Within r2SCAN+U, aluminum vanadium oxide (Al$_2$VO$_4$) [Pmma, #51] is found to have a shear modulus of 119 GPa and a Young's modulus of 298 GPa. The (001) face of scandium molybdenum germanide (ScMoGe) [Pnma, #62] was studied in r2SCAN meta-GGA, where its work function equals 3.80 eV.